First-principles data

| Formula | Space group | Method | Remark | Minimum direct energy gap less the fundamental gap with the dielectric-dependent hybrid DD-r²SCANH [eV] |
|---|---|---|---|---|
| BaBiInO₆W | P2₁/m, #11 | DD-r2SCANH with spin-orbit coupling | - | 0.25 |
| Mg3RuI8 | P63mc | DD-r2SCANH with spin-orbit coupling | - | 0.00 |
| Ba₂S₂SiTe₂ | P2₁/m, #11 | DD-r2SCANH with spin-orbit coupling | - | 0.28 |
| AsB₂BiO₆ | P1, #1 | DD-r2SCANH with spin-orbit coupling | - | 0.06 |
| palladium gallium aluminum oxide PdGa₅Al₃O₁₄ | P1, #1 | DD-r2SCANH with spin-orbit coupling | - | 0.07 |
| SSiTe | P2₁/c, #14 | DD-r2SCANH with spin-orbit coupling | - | 0.10 |
| AsF₆K | R-3, #148 | DD-r2SCANH with spin-orbit coupling | - | 0.00 |
| lithium silver bismuth selenide Li₃AgBi₄Se₈ | R-3m, #166 | DD-r2SCANH with spin-orbit coupling | - | 0.45 |
| yttrium titanium niobium oxide YTiNbO₆ | P2₁/c, #14 | DD-r2SCANH with spin-orbit coupling | - | 0.00 |
| ZnBeTe2 | Pmn21 | DD-r2SCANH with spin-orbit coupling | - | 0.03 |
| potassium palladium telluride K₂PdTe₂ | Immm, #71 | DD-r2SCANH with spin-orbit coupling | - | 1.00 |
| Nd₃Rb₃S₅Se | P6₃, #173 | DD-r2SCANH | 4f levels left out | 0.33 |